Calculated properties

formula; space group; theory; interband ε_2 averaged over 800–2500 nm
Ti3Rh4In; R-3m; r2SCAN; 31
Bi3Sb2Te2; C2/m; r²SCAN+rVV10; 18
AlHf5Sn2; I4/mcm; r2SCAN; 37
LaFeCo3B; P6/mmm; r2SCAN; 36
AlAu2Cu4; I4/mmm; r2SCAN; 42
FeRhZr2; P4/mmm; r2SCAN; 39
AlSc2Sn2; Immm; r2SCAN; 27
AuN2SiTi4; P-6m2; r2SCAN; 49
Al2Ba3Ni7; R-3m; r2SCAN; 36
B10Ca2Ir; Pbam; r2SCAN; 8.7
Y3Pd4Sn4; Immm; r2SCAN; 23
Pt2Si4Sr3; C2/m; r2SCAN; 19
AuPd9Ta2; P4/mmm; r2SCAN; 30
Ge2Ir2LaMg; P-3m1; r2SCAN; 19
Ti2GeC; R-3m; r2SCAN; 26
LaAlGe (lanthanum aluminum germanide); I41md; r2SCAN; 38
GaSbSc2; Cmcm; r2SCAN; 20
CuNb3Pd; I4mm; r2SCAN; 44
MgZr2In3; Cmmm; r2SCAN; 22
Ba2CaAg3Bi4; P-4m2; r²SCAN+rVV10; 8.0
Sc3CoC4; Immm; r2SCAN; 16
AuC2Nb4; Cmcm; r2SCAN; 45
Al4Au3La2Sb; P-4m2; r2SCAN; 31
LaS3Sn; Pnma; r2SCAN; 5.4